DFT results

Task: estimate the HSE06 hybrid DFT result for MgAlCrS4 (magnesium aluminum chromium sulfide) (Imma).
Answer: calculated bandgap energy 2.8 eV

Task: estimate the r2SCAN meta-GGA result for Cu3PSe4 (I-42m).
Answer: E_f -0.2 eV atom⁻¹

Q: What does DD-r2SCANH with spin-orbit coupling give for Ag2BeSiTe4 (I-4)?
A: The calculated bandgap energy is 1.6 eV.

Task: estimate the r2SCAN, for the best-conducting or the mean polarisation result for the La-Pd-Cu compound La5Pd5Cu2 (C2/m) (remark: above a zero of ε1 at 2.24 eV that is too damped to count).
Answer: lowest plasmon energy ħω_p (highest-conductivity or averaged polarization) 10.52 eV

Q: What does r2SCAN meta-GGA give for the (10-13) surface of GdTaB4 (P6/mmm)?
A: The surface energy γ is 2.6 J m⁻².

Q: What does r2SCAN meta-GGA give for the (012) surface of CdGeAsP (I212121)?
A: The surface energy γ is 0.7 J m⁻².

Q: What does r2SCAN meta-GGA give for Cs2RuO4 (cesium ruthenium oxide) (Pnma)?
A: The E_f is -1.5 eV atom⁻¹.

Task: estimate the r2SCAN meta-GGA result for LaThCo4 (R3m).
Answer: theoretical density 10.21 g/cm^3, signed distance to the hull of all other phases (positive above) 107 meV/atom, cohesive energy per atom 4.78 eV atom⁻¹ and density of states at the Fermi level 0.52 per eV per atom

Q: What does AMSET without the carriers' screening of phonons (r2SCAN's bands fitted to HSE06's, with spin-orbit coupling) give for CuCdGaS3 (copper cadmium gallium sulfide) (Cm)?
A: The μp at 600 K from AMSET is 14 cm²/Vs, the maximum p-type power factor at 600 K from AMSET is 9.7 μW/(cm K²), the Seebeck coefficient calculated with AMSET at 600 K and a hole concentration of 10¹⁹ cm⁻³ is 433 μV/K, the ZT_max (p-type, T = 600 K, κph assumed) is 0.47, the second-best-axis μp at 600 K computed with AMSET is 7 cm²/Vs and the intrinsic hole–polar-phonon scattering rate at 600 K is 149.0 per ps.

Q: What does r2SCAN meta-GGA give for Ag4Bi2O5 (Pnna)?
A: The theoretical density is 8.48 g/cm^3, the signed distance to the hull of all other phases (positive above) is 6 meV/atom and the cohesive energy per atom is 3.42 eV atom⁻¹.

Task: estimate the r2SCAN meta-GGA result for Nd3N2Cl (P63/mmc).
Answer: first peak position above the first inflection point 2.7 eV

Q: What does r2SCAN, at 300 K with vibrations give for the Fe-Ga compound Fe6Ga (R-3m)?
A: The r2SCAN volume at room temperature including vibrational effects is 12.08 Å³ per atom.

Task: estimate the Boltzmann equation in the hybrid HSE06, with Mg's mass set to 200.6 result for MgHgTe2 (I-42d) (temperature: 300, mass of: Mg, mass: 200.6).
Answer: wave-like tunneling fraction of κL at room temperature from the HSE06 Boltzmann transport equation with one element's atomic mass altered 4.30 %, HSE06-BTE ratio of four-phonon to total scattering for heat-conducting modes at room temperature, with the mass of one atomic species altered 32.7 %, median mean free path for heat conduction at room temperature from the phonon Boltzmann equation with HSE06 and a modified mass for one element 87.6 nm, a-axis lattice thermal conductivity at room temperature (BTE, HSE06, atomic mass of one element modified) 1.97 W/(m K), κph,b (300 K, HSE06 BTE, modified mass for one atomic species) 1.97 W/(m K) and c-axis κL at room temperature (HSE06, phonon BTE, one element's mass modified) 1.88 W/(m K)

Task: estimate the r2SCAN+rVV10 result for YWN2 (yttrium tungsten nitride) (P-1) (temperature: 300, grain: 20).
Answer: largest eigenvalue of κ_lat (r2SCAN, phonon BTE, T = 300 K) 17.40 W/(m K), direction-averaged phonon thermal conductivity of the isotopically pure crystal at room temperature from the Boltzmann transport equation with r2SCAN 15.07 W/(m K), proportion of heat-carrying phonon scattering due to four-phonon interactions in an r2SCAN BTE calculation at room temperature 3.3 %, phonon MFP at 50% of cumulative κL at room temperature from the Boltzmann transport equation with r2SCAN 47.7 nm, aa component of the lattice thermal conductivity tensor at room temperature (BTE with r2SCAN force constants) 17.36 W/(m K) and κL along b at room temperature (r2SCAN, phonon BTE) 14.44 W/(m K)

Q: What does r2SCAN meta-GGA give for the (0001) surface of KSmO2 (potassium samarium oxide) (R-3m)?
A: The surface energy γ is 0.7 J m⁻².

Task: estimate the r2SCAN+rVV10 result for the (101) surface of chalcopyrite AgGaSe2.
Answer: surface energy γ 0.5 J m⁻²